{"formula": "trigonal Ge₃S₂Se₄", "sg": "P3̄m1", "xc": "rVV10", "volume per atom [A^3/atom]": 23}
{"formula": "tetragonal Be₄CdTe₅", "sg": "I4̄m2", "case": "-0.8% uniaxial strain along [001]", "xc": "hybrid DFT (HSE06)", "a-axis lattice constant [Å]": 4.085, "lattice parameter c [Å]": 29.40, "ρ_calc [g/cm^3]": 5.324, "mean nearest-neighbour (NN) spacing [Å]": 2.486, "shortest Be–neighbor distance in the first coordination shell [Å]": 2.444, "largest Be–ligand distance in the first coordination shell [Å]": 2.464}
{"formula": "tetragonal LiZrBi", "sg": "P4/nmm", "xc": "MACE-MPA-0 (machine-learned potential)", "ΔEf [eV per atom]": -0.4}
{"formula": "cubic PdSiTe", "sg": "F4̄3m", "xc": "hybrid DFT (HSE06)", "lowest q = 0 optical phonon frequency ν_opt (minus sign if imaginary) [cm⁻¹]": 122.2}
{"formula": "tetragonal Mn₃AgAs", "sg": "P4̄m2", "xc": "hybrid DFT (HSE06)", "remark": "doubtful: it relaxed to a cell whose proportions differ from the given one's by over 8%", "volume per atom [A^3/atom]": 23}
{"formula": "cubic Cs₂LiAlCl₆", "sg": "Fm3̄m", "case": "at 1 GPa", "xc": "DFT (PBEsol)", "static k value": 11}
{"formula": "trigonal Mg₂Al₂Te₄Se", "sg": "P3̄m1", "case": "+0.5% uniaxial strain along [1-100]", "xc": "HSE06+D3", "shortest Se–neighbor distance in the first coordination shell [Å]": 2.828, "largest Se–ligand distance in the first coordination shell [Å]": 2.843}
{"formula": "rhombohedral La₂InFeO₆", "sg": "R3̄", "xc": "DFT (r2SCAN)", "remark": "not the ground state; doubtful", "harmonic average of the effective mass of holes over crystal directions [m₀]": 1.023}